{"formula": "Co2NiFe3", "sg": "C2/m, No. 12", "xc": "RPA@PBEsol", "remark": "doubtful: it includes the strain energy of another functional's geometry", "mixing enthalpy with respect to P4/mmm NiFe and P4/mmm CoFe [meV per atom]": 60.86}